DFT results

Task: estimate the r2SCAN-D4/SMD//B3LYP-D4 result for the aqueous oxidation of the Si-H bond of Si(SiH3)(OH)2-H (a cluster model of silicon) by peracetic acid (3 further explicit waters, etchant at 1 mol/L, multistep oxidation) (remark: this method missed its lab check).
Answer: ΔG$_{IM}$ relative to the sum of the isolated reactants (adduct intermediate, T = 25 °C) 40.6 kJ mol⁻¹ and relative free energy ΔG of transition state 2 (H–O formation with rupture of Si–H and O–O) at 25 °C with the separated reactants taken as zero 48.5 kJ mol⁻¹

Q: What does LC-ωPBE-D3(BJ)/SMD//B3LYP-D4 give for the aqueous cleavage of the Ti-O bond of Ti(OH)3-OTi(OH)3 (a cluster model of TiO2) by NH3 (3 further explicit waters, etchant at 1 mol/L, a path on which the metal first binds the new group) (remark: this method missed its lab check; includes the metal's uptake of water; the metal may hold too few waters; forms with a further bridge, which can be much lower, were left out)?
A: The Gibbs energy with respect to the infinitely separated reactants of the intermediate with the bond intact and a new group other than water coordinated to the metal at 25 °C is 2.9 kJ mol⁻¹ and the Gibbs energy at 25 °C of the second transition state, where the titanium–oxygen bond breaks, referenced to infinitely separated reactants is 32.6 kJ mol⁻¹.

Q: What does PBE0-D3(BJ)/SMD//B3LYP-D4 give for HF$_{2}$⁻ attack on a Si(OH)$_{3}$-OSiH$_{3}$ cluster representing SiO$_{2}$ with Si–O bond rupture in aqueous medium (4 further explicit waters, etchant at 1 mol/L, associative path) (remark: this method missed its lab check)?
A: The ΔG$_{IM}$ relative to the sum of the isolated reactants (adduct intermediate, T = 25 °C) is 27.0 kJ mol⁻¹.

Task: estimate the PBE0-D3(BJ)/SMD//B3LYP-D4 result for the aqueous cleavage of the Si-N bond of Si(OH)-NH at a corner of the cage Si4(NH)6, whose other corners bear H (a cluster model of silicon nitride) by F⁻ (3 further explicit waters, etchant at 1 mol/L, associative path) (remark: this method missed its lab check).
Answer: ΔG$_{IM}$ relative to the sum of the isolated reactants (adduct intermediate, T = 25 °C) 33.4 kJ mol⁻¹ and Gibbs free energy ΔG at 25 °C of the second transition state, involving cleavage of the Si–N bond and 2 hydrogen transfers, referenced to infinitely separated reactants 47.7 kJ mol⁻¹